DFT results

formula, space group, case, functional, remark, substitution energy [eV]
Sn2Sb2Se5, P-3m1, "Si_Sb defect, on 1 of 8 sublattice sites", rVV10, -, 0.84
KInCl3, R3, "Ga_In defect (site 1 of 2), on 1 of 8 sublattice sites", r²SCAN+D3(BJ), -, 0.40
MgLaPt, P4/nmm, "Au_Pt defect, on 1 of 8 sublattice sites", MACE-MPA-0 (machine-learned potential), -, 0.83
La2Si2O7, P1, "F_O defect (site 11 of 14), on 1 of 28 sublattice sites", PBEsol, doubtful, 2.26
Ti3Ir2Sn3, P-62m, "Zr substituting for Ti, 1 in 9", PET-OMAD-S (machine-learned potential), -, -0.13
rock-salt TiC, Fm-3m, "Ca substituting for Ti, 1 in 16", optPBE-vdW, doubtful: it includes the strain energy of another functional's geometry, 5.21
In3PAs2, P21, "Sn_In defect (site 2 of 3), on 1 of 12 sublattice sites", r²SCAN+D3(BJ)-ATM+SOC, doubtful: it includes the strain energy of another functional's geometry, 1.24
RbBeCl3, C2/m, "F_Cl defect (4-fold site), on 1 of 18 sublattice sites", r²SCAN+SOC, doubtful: it includes the strain energy of another functional's geometry, -2.08
stibnite Sb2S3, Pnma, "Si_Sb defect (3-fold site), on 1 of 16 sublattice sites", r²SCAN+D3(BJ), -, 0.45
chalcopyrite AgAlS2, I-42d, "Ru_Ag defect, on 1 of 10 sublattice sites", r2SCAN, -, 2.18
double perovskite NaMgLaWO6, C2/m, "Sr_Na defect, on 1 of 4 sublattice sites", PBEsol, -, -1.27
La5As4Sb, Immm, "Ge_As defect (site 1 of 2), on 1 of 12 sublattice sites", PBEsol, doubtful: it relaxed to a cell whose proportions differ from the given one's by over 8%, 2.01
Mg3TiZn8, P3m1, "Sn substituting for Mg (next to 4 Mg and 12 Zn), 1 in 9", optB88-vdW, doubtful: it includes the strain energy of another functional's geometry, 0.60
Mg15Y, P-6m2, "Pb substituting for Mg (site 1 of 5), 1 in 45", PBEsol, -, -0.21
CaAgCu4, F-43m, "Na_Ca defect, on 1 of 4 sublattice sites", r²SCAN+SOC, -, 1.06
Ca2CdAsSb, Cmc21, "Cu_Cd defect, on 1 of 6 sublattice sites", r2SCAN, doubtful, 0.91